DFT results

The reaction RuO4 → RuO2* + O* + O* (in which further bonds part too) on clean TiN(100) (simulation cell cross-section 1.16 nm²) was studied in optB88-vdW//r2SCAN+rVV10 (remark: not checked against measurements; a structure isn't fully relaxed; other bonds change too), where its energy change of reaction from isolated reactants to adsorbed products equals -6.95 eV.
Within PBE0-D3(BJ) on r2SCAN+rVV10 geometries, the reaction Si-CH3 + H2 → Si-H + CH4 of one molecule with one Si-CH3 bond in hydrogenated a-SiCN containing 39 atom % H (Si₃₆N₂₂C₂₈H₅₄ supercell) (for one 1.87 Å Si–C bond selected for low transition-state energy, attacked Si coordinated by 2 N and 2 C, leaving C by 3 H and 1 Si, at 109°, 110° and 114° to the breaking bond) (remark: not checked against measurements; the glass is a bond-switching model) is found to have an encounter complex energy relative to the infinitely separated molecule and glass of -0.12 eV.
thermal ALD of RhSi on Si-terminated MnP-type RhSi(011) (axes b < a < c) from Rh(acac)(CO)2, then SiH3Cl (doses: 10 Pa for 2 s then 100 Pa for 10 s, with 5 s purges, acac: acetylacetonate) was studied in a mean-field microkinetic model on r2SCAN+rVV10//rev-vdW-DF2 (worse than guessing on published processes) (remark: this model missed its lab check; growth from the precursor alone may be false; the precursor already loosens a ligand as it lands; the model has no sink for the precursor's carbon, so any that stays limits growth; some by-products' volatility is assumed; saturation is unsure, as dense layers rebuild the surface; self-limited growth, with solid SiO2 favoured), where its net per-cycle Rh growth at 400 °C equals 0.56 atoms/nm² and its net per-cycle Si growth at 400 °C equals 0.75 atoms/nm².
A Hf atom (bonded to 4 O, and to 2 N of the surface) of intact adsorbed Hf(OMe)4 on a-Si₃N₄ surface at coverages of 4.3 nm⁻² for NH₂ and 4.3 nm⁻² for NH (adsorbed at a surface density of 0.86 × 10¹⁴ per cm²) was studied in HSE06 ΔSCF on r2SCAN+rVV10 geometries (remark: not checked against measurements; one small patch, and a learned potential made the glass; the surface is metastable, as it has a lower form; less sure for a transition metal in a compound), where its core-level Hf 4f7/2 binding-energy shift (relative to Hf bonded to 4 O in gaseous Hf(OMe)4) equals -1.15 eV.
a free-standing (001) slab of polar orthorhombic (Pca21) Hf₀.₅Zr₀.₅O₂ with 6 cation layers (polar axis c, Hf and Zr in alternate planes, with 1 × (O replaced by N on the positive face and H⁺ added on the negative face) per 26 Å² cell) was studied in LDA on r2SCAN+rVV10 geometries (remark: not checked against measurements), where its E_surf (mean of both faces, relative to the crystal and free NH3 and H2O at 0 K) equals 2.5 J/m², its relative energy (references: monoclinic P21/c bulk, free NH₃ and free H₂O, 0 K) equals 735.9 meV per cation and its E(parent bulk) − E(monoclinic P21/c bulk) equals 43.9 meV per cation.
isolated Cu(ads) on biaxially strained Ta(110) (ε = −1.5%, compressive) was studied in transition-state theory on PBEsol with r2SCAN+rVV10's prefactor (remark: not checked against measurements), where its single-path hopping rate in the most favourable direction at 25 °C equals 4.2e+06 s⁻¹, its single-path hopping rate in the most favourable direction at 100 °C equals 5.3e+07 s⁻¹, its single-path hopping rate in the most favourable direction at 250 °C equals 9.6e+08 s⁻¹ and its single-path hopping rate in the most favourable direction at 400 °C equals 4.8e+09 s⁻¹.
Within B3LYP-D4/C-PCM with no outer waters, aqueous [GeCl5(H2O)]⁻ (octahedral, singlet) is found to have a maximum harmonic frequency ω_max of 3773 cm-1.
Within r2SCAN, an O atom (bonded to 1 In and 3 Zn; 3.14 Å from the defect) at interstitial H (charge -1; as a hydroxyl; nearest metals Zn at 2.5 Å, Zn at 2.5 Å, Ga at 2.7 Å, In at 2.9 Å and Ga at 3.0 Å) in InGaZnO₄ with an amorphous structure (remark: not checked against measurements; a learned potential made the glass; it may ionize in a larger cell; metals trap two of the electrons, and in HSE06 such forms are almost never as stable as charge +1; without the cell's charged background, about 0.2 eV higher per unit of positive charge; with the core hole its sign may differ) is found to have an O 1s BE shift (initial state only) vs. mean O BE of the defect-free film of -0.36 eV and an initial-state chemical shift of the O 1s XPS binding energy from the same atom's defect-free value of 0.31 eV.